SevenNet-l3i5 (machine-learned potential) predicts that a (10$\bar{1}$1) slab of FeNi [R$\bar{3}$m, no. 166] (slab thickness = 6.4 Å) has a surface energy of 1.74 J/m^2.
GGA-PBEsol gives a neutral $\mathrm{V_{Ti}}$ center in rutile (titania) (24-atom simulation cell, O-rich chemical potentials) (remark: doubtful: it includes the strain energy of another functional's geometry) a defect formation enthalpy ΔH$_f$ of 5.11 eV.
r²SCAN gives V substituting for Sn (site 2 of 2) in HfSn3O8 [C222] (1 in 12) an a-axis lattice constant of 5.608 angstrom, a lattice constant b of 10.34 angstrom, a cell parameter along the c axis of 5.619 angstrom, a mean dopant-site bond length (CN = 6) of 1.965 angstrom and a relative change in volume per atom of -1.272 %.
GGA-PBEsol gives a $\mathrm{As_{P}}$ center (next to 3 Ga and 6 Ta) in GaPTa [P$\bar{6}$2m, no. 189] (with 16.7% arsenic) a D(E) averaged from about 0.4 eV below to about 0.4 eV above E$_F$ of 0.481 states/eV per atom.
GGA-PBE gives ordered InP$_{0.5}$Sb$_{0.5}$ [R3m, no. 160] an a-axis lattice constant of 4.450 angstrom and a cell parameter along the c axis of 21.91 angstrom.
LAK predicts that ε-FeSi [P213] (remark: doubtful: it includes the strain energy of another functional's geometry) has an E$_f$ of 0.04 eV per atom. Experimentally, it has a formation enthalpy of -18.38 kcal/mol, or -0.3985 eV/atom (298 K).
WC gives a (11$\bar{2}$0) slab of rhombohedral aluminium carbide (slab thickness = 8.3 Å) (remark: doubtful: it includes the strain energy of another functional's geometry) a surface energy of 2.11 J/m^2.
GGA-PBEsol predicts that ZrSc2N3 [Immm] has a mean atomic volume of 11.4 A^3/atom.